Simulation summary

Al substituting for Si at the Σ5 (310)[001] symmetric tilt grain boundary in fluorite CoSi2, solute concentration per unit boundary area: 1.12 nm⁻² by PBEsol (remark: not checked against measurements; a lower structure may exist) → segregation energy relative to the equivalent site in bulk CoSi2 (negative if bound), most stable site -0.57 eV